DFT results

## reaction 3 Mo(N(CH3)2)4(g) + SiH3CH3(g) → Mo3Si(s) + 12 CH3NCH2(g) + 7 H2(g) + CH4(g)
CCSD(T) with measured sublimation enthalpies and rev-vdW-DF2's formation energy of the solid results
heat of reaction at 298 K (ΔH): 4.17 eV

## cleavage of the GeF(NH$_{2}$)–F bond in gas-phase GeF$_{2}$(NH$_{2}$)
PBE0-D3(BJ)//ωB97X-D3(BJ) results
remark: not checked against measurements
ΔE$_{diss}$(0 K): 3.13 eV